Compound	Space group	System	Method	Remark	Result
amorphous ternary oxide containing indium and gallium in a mole ratio of 2 to 1	-	Ga atom (with a share of the trapped electrons; neighbours O at 1.86, 1.91 and 1.98 Å; nearest metal In at 2.62 Å; 2.75 Å from the defect) at an O vacancy holding one H (charge -1; as H on metal; the missing O was bonded to 2 In and 1 Ga; nearest metals In at 1.9 Å, In at 2.0 Å, Ga at 2.8 Å, In at 3.4 Å and In at 3.4 Å)	HSE06 ΔSCF on r2SCAN geometries	not checked against measurements; a learned potential made the glass; it may ionize in a larger cell; metals trap two of the electrons, and in HSE06 such forms are almost never as stable as charge +1; includes a lasting rearrangement of the glass; without the cell's charged background, about 0.2 eV higher per unit of positive charge	Ga 2p BE shift vs. mean Ga BE of the defect-free film -0.73 eV
adsorbate-free Si(111) (2×2) surface with adatoms and rest atoms	-	Cl atom (bonded to Hf; Cl-Hf 2.37 Å; one of 2 alike) of intact adsorbed HfCl4, coverage 0.65 per nm²	HSE06 ΔSCF on r2SCAN+rVV10 geometries	its lab check passed, but had no case like this; the real surface's full reconstruction is left out; partly dissociated, with a bond stretched by over 18%; at best metastable, as a reacted form is lower	binding energy E_b of the chlorine 2p3/2 level with respect to the vacuum level of the surface without adsorbates (calibrated to one measured line) 203.49 eV
low-density a-InGaZnO4 (5.53 g/cm³) with interstitial O	-	at a site where it rests at charge 0 as a peroxide ion, with O bonded to Ga at 1.94 Å, In at 2.19 Å, and O bonded to Ga at 2.02 Å, In at 2.14 Å	hybrid DFT (HSE06)	a learned potential made the glass; not checked against measurements, and a related check on crystals missed; a single hole may be bound too weakly; one site in one model	effective U of the defect -1.07 eV
Se-for-S substitution in suspended single-layer SnS with puckered (phosphorene-like) structure	-	-	r2SCAN+rVV10 + spin-orbit coupling	an unsure charge correction; such values missed their lab check	transition level (0/-2) above E_v 2.18 eV; transition level (0/-2) below E_c -0.40 eV; (0/-2) charge transition level relative to the vacuum level -2.78 eV; transition level (+2/0) above E_v -0.31 eV; transition level (+2/0) below E_c 2.10 eV; (+2/0) charge transition level relative to the vacuum level -5.27 eV
V interstitial in a-TiB2	-	relaxed from the largest voids, mean over sites	DFT (r2SCAN)	this method missed its lab check; a learned potential made the glass; the glass settled further at some sites; other atoms move most in some hops; some hops don't start from their lowest state; single hops understate the barrier to diffusion	min E_m (single hop) 2.21 eV; E_sol at the saddle point of the easiest hop, referenced to bulk V 1.08 eV
Si-O bond breaking by HF2⁻(aq) in SiO2 modeled as a SiF3-OSi(OH)3 cluster	-	no further explicit waters, etchant at 1 mol/L, associative path	DLPNO-CCSD(T)/CBS//B3LYP-D4 plus ωB97M-V/SMD solvation	this method missed its lab check; with so few waters the separated reactants lie too high, so the etchant seems too reactive	Gibbs energy change ΔG for forming the prereaction complex from the separated reactants at 25 °C -8.2 kJ mol⁻¹; Gibbs energy of activation for TS1 measured from the separated reactants (Si-F formation and H transfer, 25 °C) 3.9 kJ mol⁻¹; free-energy difference at 25 °C (first intermediate, an adduct, minus separated reactants) -32.9 kJ mol⁻¹; G(TS2) − G(separated reactants) for the Si–F bond-forming and H-transfer step at 25 °C 33.5 kJ mol⁻¹; Gibbs energy ΔG of the 2nd intermediate (addition complex) relative to the infinitely separated reactants at 25 °C -45.3 kJ mol⁻¹; ΔG‡ for Si-O bond cleavage via TS3 measured from the separated reactants at 25 °C -42.1 kJ mol⁻¹
am-HfO2 with a surface F concentration of 6.7 at./nm²	-	C atom (bonded to O and 2 C, and to O of the surface) of intact adsorbed hexafluoroacetylacetone (enol), coverage 0.84 per nm²	PBEsol ΔSCF on r2SCAN+rVV10 geometries	not checked against measurements; one small patch, and a learned potential made the glass; the surface is metastable, as it has a lower form; a bond of the surface opens	XPS chemical shift of C 1s referenced to C bound to O and 2 C in gaseous Hhfac, with bond lengths to heavy atoms of 1.31, 1.36 and 1.52 Å -0.15 eV
Rh interstitial in a-In2O3	-	charge +3, Fermi level at mid-gap, mean over cells' lowest sites	DD-PBE0 on r2SCAN geometries	not checked against measurements; a learned potential made the glass; charge or spin leaves the guest in some cells; an electronic state is unsure	E_sol (ref. free Rh atom) -7.05 eV
near-interfacial Si DB (back bonds to 2 O and 1 Si) in the SiO2/Si0.75Ge0.25(110) structure with Si0.75Ge0.25 constrained in-plane to the Si lattice	-	1.4 Å into the amorphous SiO2 from interface 1, total charge -1, reaction: Si-H → H in one of that atom's back bonds	hybrid DFT (HSE06)	one path at one site in one model; the bonds that change differ from those named; the reactants have a lower arrangement; this method missed its lab check	forward energy barrier 0.25 eV
monolayer WSe2	-	one impact of a neutral 15 eV Ar atom, incident along the normal, aimed at a point 0.1 Å from the highest W atom, on a line that passes 1.84 Å from Se at the top and 1.87 Å from Se at the top, slab at 0 K, at the moment of the greatest force on the projectile	RPBE on r2SCAN geometries	not checked against measurements; one trajectory, not a mean	E_pot − E_pot(slab at rest, projectile at ∞) 11.58 eV
interfacial Mn replacing Al in the CSL-matched Al3Sc/3C-SiC (111)/(111) interface with Si-terminated 3C-SiC	-	one solute atom per 1.16 nm², matched at 4:13 surface cells, rotated by 13.9°, SiC strained by 4.1% and 4.1%	DFT (PBEsol)	the same calculation in r2SCAN missed its lab check; an idealized interface, with no sites tried inside the SiC; the conductor would break within itself first; includes a transfer of charge that parted faces wouldn't have	Rice-Wang embrittlement energy per solute atom, signed negative for embrittlers and positive for cohesion enhancers, solute ending up on the SiC fracture surface 1.08 eV
rutile tin dioxide	P42/mnm	O-site N (N_O), net spin 2 μB at charge +3 and 1 μB at charge +2	DFT (r2SCAN)	it has rearranged away from the named sites; one charge is never the lowest (negative U); one charge would lose its carrier to a band; from an extrapolated curve; such values missed their lab check	structural relaxation energy of the q = +3 state from the atomic positions of the q = +2 state 1.27 eV; Huang–Rhys factor S for relaxation in charge state +3 from the geometry of charge state +2 37
amorphous ternary oxide containing indium and gallium in a mole ratio of 1 to 5	-	Ga atom (bonded to 4 O; 3.67 Å from the defect) at an O vacancy holding two H (charge +2; as one H on metal and a hydroxyl; the missing O was bonded to 1 In and 2 Ga; nearest metals Ga at 1.8 Å, Ga at 1.9 Å, In at 2.5 Å, Ga at 3.2 Å and Ga at 3.6 Å)	DFT (r2SCAN)	not checked against measurements; a learned potential made the glass; without the cell's charged background, about 0.2 eV higher per unit of positive charge; with the core hole its sign may differ	initial-state gallium 1s core-electron binding energy minus its mean value in the film without defects 0.10 eV; Ga 1s binding energy shift without final-state effects, relative to the same atom in the absence of the defect 0.39 eV
Sn_3 adsorbed on 4H-SiC(0001) precovered with 1 ML of H (one atop each topmost Si)	-	lowest flat-lying form	r2SCAN+rVV10	-	shortest Sn-Sn distance in the cluster 2.83 Å; shortest interatomic distance to H in the surface 3.37 Å; net atomic charge summed over the cluster, Bader method 0.06 e; cluster net spin magnetic moment from Hirshfeld analysis 2.0 μ_B; cluster–substrate binding energy excluding the relaxation of the detached cluster (positive = bound) 0.32 eV
Si-N bond breaking by OH⁻(aq) in SiCN modeled as a SiF3-NHSi(CH3)3 cluster	-	3 further explicit waters, etchant at 1 mol/L, associative path	r2SCAN-D4/SMD//B3LYP-D4	this method missed its lab check; another path, with a much lower barrier, may be taken instead; ωB97M-V's Si-N barriers are far below those from measured etch rates	activation free energy at 25 °C (largest rise from the reactants or any earlier minimum) 39.6 kJ mol⁻¹; log10 of the Eyring rate constant per bond (s⁻¹) at 25 °C and 1 M etchant 5.9
amorphous ternary oxide containing indium and gallium in a mole ratio of 3 to 1	-	O atom (bonded to 4 In; to 3 In without the defect; 2.50 Å from the defect) at an O vacancy holding one H (charge -1; as H on metal; the missing O was bonded to 4 In; nearest metals In at 2.0 Å, In at 2.3 Å, In at 2.3 Å, In at 2.3 Å and In at 3.6 Å)	LAK on r2SCAN geometries	such values missed their lab check; a learned potential made the glass; it may ionize in a larger cell; metals trap two of the electrons, and in HSE06 such forms are almost never as stable as charge +1	¹⁷O QCC (C_Q) -1.89 MHz